HSE06 gives a neutral Al vacancy (VAl) in cubic Hf₃Au₂Al intermetallic (Fd3̄m) (supercell size: 24 atoms, reference: pure elements) (remark: doubtful: it includes the strain energy of another functional's geometry) a formation enthalpy of 2.43 eV.
HSE06 gives Sb substituting for Si in Cu2ZnSiSe2Te2 (C2) (1 in 4) (remark: doubtful: it includes the strain energy of another functional's geometry) a substitutional energy of 1.37 eV.
r2SCAN+rVV10 gives Ti-site Co (CoTi) (site 2 of 2) in hexagonal zinc lead titanium nitride (ZnPbTi₄N₂) (P6̄m2) (substituted fraction x = 1/16) a density of states N(E) averaged over approximately EF ± 0.4 eV of 0.553 states/eV per atom.
r2SCAN+SOC predicts that the (110) facet of tetragonal gold tin phosphide (AuSn₅P₄) (I4/mmm) (t_film = 11.1 Å) has a density of states N(E) averaged over approximately EF ± 0.2 eV of 0.387 states/eV per atom.
HSE06 predicts that the (101) facet of tetragonal ScNi₂Cu₄ intermetallic (I4/mmm) (t_film = 3.7 Å) has a computed energy gap of 0.00 eV.
HSE06 predicts that Co-site Mn (MnCo) (site 2 of 2) in rhombohedral iron cobalt nickel selenide (FeCo₂NiSe₆) (R3) (substituted fraction x = 1/6) has a substitutional energy of -3.08 eV.
HSE06 gives the (010) facet of monoclinic ordered LiTe₀.₅S₁.₅ (P2₁/c) (t_film = 17.0 Å) an E_vac − E_CBM of 5.50 eV.
vdW-DF2 predicts that orthorhombic YCo₂In intermetallic (Pmma) has a density of states N(E) averaged over approximately EF ± 0.4 eV of 1.228 states/eV per atom, a spin polarisation in the vicinity of the Fermi level of -48.46 % and a maximum site-projected spin moment of 1.387 Bohr magnetons.
r²SCAN predicts that Cu-site Nb (NbCu) in cubic Cu₃AsS₄ (P4̄3m) (substituted fraction x = 1/12) has a substitutional energy of -1.35 eV.
r²SCAN gives tetragonal manganese iron boride (MnFeB₂) (I4₁md) a computed energy gap of 0.00 eV.
MS2 predicts that the (11-20) surface of KLi2As (R-3m) (11.0 Å film) has an E_vac − E_CBM of 2.97 eV.
mBJ gives LaLuTa2N4O2 (Fmm2) a computed energy gap of 1.76 eV.